First-principles data

cubic francium potassium yttrium bromide Fr2KYBr6 (Fm-3m, #225) was studied in LDA+SOC, where its elastic stiffness c44 equals 2.93 GPa and its VRH Poisson's ratio equals 0.337.
hexagonal CaHOI (P6_3mc, #186) (pressure: 1.5 GPa) was studied in PET-OMat-S (machine-learned potential), where its volume equals 19.4 Å³ per atom.